DFT results

Task: estimate the optB86b-vdW result for Cl5 Fr2 O1 W1 (I4mm, #107) (under biaxial strain of +2% in the (001) plane).
Answer: theoretical band gap E_g 0.00 eV

Q: What does HSEsol+SOC give for MoZn3 (P4/mmm)?
A: The theoretical band gap E_g is 0.00 eV.